Calculated properties

## Pt4Ti3 (I4/mmm, #139)
r2SCAN+rVV10 results
density of states N(E) averaged over approximately E_F ± 0.2 eV: 0.680 states/eV per atom